1. Ta<sub>2</sub>Ag<sub>3</sub>W<sub>3</sub> [R-3m]: PBE (remark: doubtful: the cell and its end members may not have kept one structure) enthalpy of mixing ΔH<sub>mix</sub> from the Im-3m end members Ta<sub>5</sub>W<sub>3</sub> and Ag<sub>5</sub>W<sub>3</sub> 153.1 meV per atom